DFT results

ωB97X-D3(BJ) gives the gas-phase abstraction TS for SiH4 + H → SiH3 + H2 (reaction path with 2S+1 = 2) a magnitude of the imaginary vibrational frequency of 1078 cm-1, a net charge of the first reactant fragment from Hirshfeld population analysis of 0.02 e and a fragment spin population of reactant 1 of 0.37. ωB97X-D3(BJ) gives the transition state of the gas-phase ligand exchange SiH3N(CH3)2 + BCl3 → SiH2ClN(CH3)2 + BHCl2 (singlet path) a magnitude of the imaginary vibrational frequency of 163 cm-1, a bond length d_Si–B of the additional bond between the two reacting species of 2.52 Å, a Si–B Mayer BO (additional inter-reactant bond) of 0.14 and a net charge of the first reactant fragment from Hirshfeld population analysis of 0.25 e. ωB97X-D3(BJ) gives the saddle point of the gas-phase RhCl(CO)2 + (CH3)2NNH2 → Rh(CH3N(CH3)NH)(CO)2 + HCl protolysis step (singlet pathway) a magnitude of the imaginary vibrational frequency of 43 cm-1 and a net charge of the first reactant fragment from Hirshfeld population analysis of -0.35 e. ωB97X-D3(BJ) predicts that the transition state of the gas-phase ligand exchange Ni(CH2CHCH2)Cp + Si2H6 → NiHCp + CH2CHCH2SiH2SiH3 (triplet pathway) has a magnitude of the imaginary vibrational frequency of 77 cm-1, a bond length d_Ni–Si of the additional bond between the two reacting species of 2.48 Å, a Ni–Si Mayer BO (additional inter-reactant bond) of 0.36, a net charge of the first reactant fragment from Hirshfeld population analysis of 0.20 e and a fragment spin population of reactant 1 of 1.86. ωB97X-D3(BJ) gives the gas-phase oxidative-addition TS for CuI + NH3 → CuH(NH2)I (triplet pathway) a magnitude of the imaginary vibrational frequency of 1623 cm-1, a net charge of the first reactant fragment from Hirshfeld population analysis of 0.05 e and a fragment spin population of reactant 1 of 1.15. ωB97X-D3(BJ) predicts that the transition state of the gas-phase protolysis Rh(C2H4)2Cp + CH3OH → Rh(C2H4)2(CH3O) + CpH (singlet pathway) has a magnitude of the imaginary vibrational frequency of 575 cm-1 and a net charge of the first reactant fragment from Hirshfeld population analysis of 0.12 e. ωB97X-D3(BJ) predicts that the transition state of the gas-phase reaction CoCp(CO) + SiF(OH)(OSiH3)2 → CoH(OSiF(OSiH3)2)Cp(CO) (triplet path; second reactant: a molecular model of a silanol beside a fluoride; surface modeled: silica) has a magnitude of the imaginary vibrational frequency of 979 cm-1, a net charge of the first reactant fragment from Hirshfeld population analysis of 0.28 e and a fragment spin population of reactant 1 of 2.02. ωB97X-D3(BJ) gives the transition state of the gas-phase reaction HfCpCl3 + Si(OH)(CH3)(OSiH3)2 → Hf(OSi(CH3)(OSiH3)2)CpCl2 + HCl (singlet path; second reactant: a molecular model of a silanol beside a methyl; surface modeled: a low-k organosilicate) a magnitude of the imaginary vibrational frequency of 262 cm-1 and a net charge of the first reactant fragment from Hirshfeld population analysis of 0.15 e. ωB97X-D3(BJ) gives the transition state of the gas-phase reaction CH3C(O)OH + SiH(OSiH3)3 → H2 + Si(OSiH3)3(OC(O)(CH3)) (singlet path; second reactant: a molecular model of a hydride; surface modeled: silica) a magnitude of the imaginary vibrational frequency of 477 cm-1 and a net charge of the first reactant fragment from Hirshfeld population analysis of 0.23 e. ωB97X-D3(BJ) gives the transition state of the gas-phase abstraction MoH2Cp2 + OH → MoHCp2 + H2O (reaction path with 2S+1 = 2) a magnitude of the imaginary vibrational frequency of 145 cm-1, a net charge of the first reactant fragment from Hirshfeld population analysis of 0.10 e and a fragment spin population of reactant 1 of 0.07. ωB97X-D3(BJ) gives the transition state of the gas-phase protolysis SiH(CH3)3 + N2H4 → SiH(CH3)2(NHNH2) + CH4 (singlet path) a magnitude of the imaginary vibrational frequency of 1187 cm-1 and a net charge of the first reactant fragment from Hirshfeld population analysis of -0.20 e. ωB97X-D3(BJ) predicts that the transition state of the gas-phase silylation Ti(N(CH3)2)3Cp + SiH4 → Ti(N(CH3)2)2(SiH3)Cp + HN(CH3)2 (singlet path) has a magnitude of the imaginary vibrational frequency of 658 cm-1 and a net charge of the first reactant fragment from Hirshfeld population analysis of 0.41 e. ωB97X-D3(BJ) predicts that the transition state for the abstraction channel leading to BCl2 + CH3Cl in the gas-phase reaction of BCl3 with CH3 (reaction path with 2S+1 = 2) has a magnitude of the imaginary vibrational frequency of 234 cm-1, a net charge of the first reactant fragment from Hirshfeld population analysis of -0.15 e and a fragment spin population of reactant 1 of 0.81. ωB97X-D3(BJ) gives the GeH4 + N2H4 → GeH3NHNH2 + H2 protolysis transition state in the gas phase (singlet pathway) a magnitude of the imaginary vibrational frequency of 1384 cm-1, a bond length d_Ge–H of the additional bond between the two reacting species of 2.12 Å, a Ge–H Mayer BO (additional inter-reactant bond) of 0.13 and a net charge of the first reactant fragment from Hirshfeld population analysis of -0.15 e. ωB97X-D3(BJ) gives the gas-phase oxidative-addition TS for Ni(CO)3 + SiH2Cl2 → Ni(SiH2Cl)Cl(CO)3 (singlet pathway) a magnitude of the imaginary vibrational frequency of 52 cm-1, a length of the shorter additional bond between the reactants (C-Si) of 2.65 Å, a Mayer bond order of the shorter additional C-Si bond between the two reactants of 0.17, a carbon–silicon interatomic distance (longer additional reactant–reactant bond) of 2.67 Å, a MBO(C–Si) for the longer additional inter-reactant bond of 0.18 and a net charge of the first reactant fragment from Hirshfeld population analysis of 0.33 e. ωB97X-D3(BJ) gives the transition state of the gas-phase ligand exchange Nb(CH3)3Cl2 + Si2H6 → NbH(CH3)2Cl2 + CH3SiH2SiH3 (singlet path) a magnitude of the imaginary vibrational frequency of 253 cm-1, a bond length d_Nb–Si of the additional bond between the two reacting species of 2.68 Å, a Nb–Si Mayer BO (additional inter-reactant bond) of 0.46, a bond length d_Nb–H of the additional bond between the two reacting species of 2.47 Å, a Nb–H Mayer BO (additional inter-reactant bond) of 0.12 and a net charge of the first reactant fragment from Hirshfeld population analysis of -0.04 e. ωB97X-D3(BJ) gives the transition state of the gas-phase reaction Hf(CH3O)(MeCp)2(CH3) + Si(OH)(NH2)3 → Hf(OSi(NH2)3)(CH3O)(MeCp)2 + CH4 (singlet path; second reactant: a molecular model of a silanol on nitride; surface modeled: silicon nitride) a magnitude of the imaginary vibrational frequency of 554 cm-1, a bond length d_Hf–H of the additional bond between the two reacting species of 2.19 Å, a Hf–H Mayer BO (additional inter-reactant bond) of 0.14 and a net charge of the first reactant fragment from Hirshfeld population analysis of 0.02 e. ωB97X-D3(BJ) gives the transition state of the gas-phase ligand exchange Ni(EtCp)2 + AlH3 → NiH(EtCp) + AlH2(EtCp) (reaction path with spin multiplicity 3, step 1 of 2) a magnitude of the imaginary vibrational frequency of 182 cm-1, a net charge of the first reactant fragment from Hirshfeld population analysis of 0.27 e and a fragment spin population of reactant 1 of 1.98. ωB97X-D3(BJ) predicts that the transition state of the gas-phase reaction RuO4 + Si(OH)2(OSiH3)2 → RuO3(OSi(OH)(OSiH3)2)(OH) (singlet path; second reactant: a molecular model of a geminal silanol; surface modeled: silica) has a magnitude of the imaginary vibrational frequency of 935 cm-1 and a net charge of the first reactant fragment from Hirshfeld population analysis of 0.17 e. ωB97X-D3(BJ) gives the RhF6 + N2H4 → Rh(NH2NH)F5 + HF protolysis transition state in the gas phase (quartet path) a magnitude of the imaginary vibrational frequency of 204 cm-1, a net charge of the first reactant fragment from Hirshfeld population analysis of -0.42 e and a fragment spin population of reactant 1 of 2.11. ωB97X-D3(BJ) gives the transition state of the gas-phase protolysis Ir(C2H4)2Cp + HCOOH → Ir(C2H4)2(HCOO) + CpH (singlet pathway) a magnitude of the imaginary vibrational frequency of 1572 cm-1 and a net charge of the first reactant fragment from Hirshfeld population analysis of 0.04 e. ωB97X-D3(BJ) gives the transition state for MoCl5 + cyclo[OSiH2OSiH2OSiH2] → Mo(OSiH2OSiH2OSiH2Cl)Cl4 in the gas phase (doublet path; second reactant: a molecular model of a siloxane ring of three Si; surface modeled: silica) a magnitude of the imaginary vibrational frequency of 159 cm-1, a net charge of the first reactant fragment from Hirshfeld population analysis of 0.06 e and a fragment spin population of reactant 1 of 0.99. ωB97X-D3(BJ) gives the transition state of the gas-phase oxidative addition Rh(C2H4)Cp + CH3CH2I → Rh(C2H4)(C2H5)CpI (singlet pathway) a magnitude of the imaginary vibrational frequency of 383 cm-1 and a net charge of the first reactant fragment from Hirshfeld population analysis of -0.01 e. ωB97X-D3(BJ) predicts that the transition state of the gas-phase reaction Ti(N(CH3)2)4 + cyclo[NHSiH2NHSiH2] → Ti(cyclo[NSiH2NHSiH2])(N(CH3)2)3 + HN(CH3)2 (singlet path; second reactant: a molecular model of a silazane ring of two Si; surface modeled: silicon nitride) has a magnitude of the imaginary vibrational frequency of 1155 cm-1, a bond length d_Ti–H of the additional bond between the two reacting species of 2.10 Å, a Ti–H Mayer BO (additional inter-reactant bond) of 0.13 and a net charge of the first reactant fragment from Hirshfeld population analysis of 0.14 e. ωB97X-D3(BJ) gives the transition state of the gas-phase ligand exchange Ni(CH2CHCH2)Cp + SiH3N(CH3)2 → Ni(N(CH3)2)Cp + SiH3CH2CHCH2 (singlet path) (remark: spin-contaminated) a magnitude of the imaginary vibrational frequency of 114 cm-1, a net charge of the first reactant fragment from Hirshfeld population analysis of 0.14 e and a magnitude of the net spin population on the first reactant's atoms of 0.13. ωB97X-D3(BJ) gives the transition state of the gas-phase reaction Hf(MeCp)2(CH3)2 + Si(OH)2(OSiH3)2 → Hf(OSi(OH)(OSiH3)2)(MeCp)(CH3)2 + MeCpH (singlet path; second reactant: a molecular model of a geminal silanol; surface modeled: silica; MeCpH: 1-methylcyclopentadiene) a magnitude of the imaginary vibrational frequency of 1187 cm-1 and a net charge of the first reactant fragment from Hirshfeld population analysis of 0.08 e. ωB97X-D3(BJ) predicts that the transition state of the gas-phase protolysis Co(CH2CHCH2)(CO)3 + HCl → CoCl(CO)3 + CH3CHCH2 (singlet path) has a magnitude of the imaginary vibrational frequency of 765 cm-1 and a net charge of the first reactant fragment from Hirshfeld population analysis of 0.05 e. ωB97X-D3(BJ) predicts that the transition state of the gas-phase oxidative addition RhCp + CH3CH2I → Rh(C2H5)CpI (triplet pathway) has a magnitude of the imaginary vibrational frequency of 237 cm-1, a bond length d_Rh–H of the additional bond between the two reacting species of 1.94 Å, a Rh–H Mayer BO (additional inter-reactant bond) of 0.14, a net charge of the first reactant fragment from Hirshfeld population analysis of -0.05 e and a fragment spin population of reactant 1 of 1.65. ωB97X-D3(BJ) predicts that the transition state of the gas-phase ligand exchange Ru(EtCp)2 + Al(CH3)3 → Ru(EtCp)(CH3) + Al(EtCp)(CH3)2 (singlet path, step 1 of 2) has a magnitude of the imaginary vibrational frequency of 147 cm-1 and a net charge of the first reactant fragment from Hirshfeld population analysis of 0.27 e. ωB97X-D3(BJ) predicts that the transition state of the gas-phase ligand exchange SnCl4 + BH3 → SnHCl3 + BH2Cl (singlet path) has a magnitude of the imaginary vibrational frequency of 76 cm-1, a bond length d_Sn–B of the additional bond between the two reacting species of 2.54 Å, a Sn–B Mayer BO (additional inter-reactant bond) of 0.22 and a net charge of the first reactant fragment from Hirshfeld population analysis of 0.15 e. ωB97X-D3(BJ) gives the transition state of the gas-phase reaction HfCpCl3 + Si(CH3)(OSiH3)3 → Hf(CH3)Cl3 + Si(OSiH3)3(cyclo[CHCHCHCHCH]) (singlet path; second reactant: a molecular model of a methyl; surface modeled: a low-k organosilicate) (remark: another of the model's groups binds in the highest saddle, which may lie too low) a magnitude of the imaginary vibrational frequency of 146 cm-1, a bond length d_Hf–O of the additional bond between the two reacting species of 2.20 Å, a Hf–O Mayer BO (additional inter-reactant bond) of 0.42, a bond length d_C–Si of the additional bond between the two reacting species of 2.54 Å, a C–Si Mayer BO (additional inter-reactant bond) of 0.26 and a net charge of the first reactant fragment from Hirshfeld population analysis of -0.06 e. ωB97X-D3(BJ) gives the transition state for NH3 + cyclo[OSiH2OSiH2] → NH2SiH2OSiH2OH in the gas phase (singlet path; second reactant: a molecular model of a siloxane ring of two Si; surface modeled: silica) a magnitude of the imaginary vibrational frequency of 269 cm-1 and a net charge of the first reactant fragment from Hirshfeld population analysis of 0.35 e.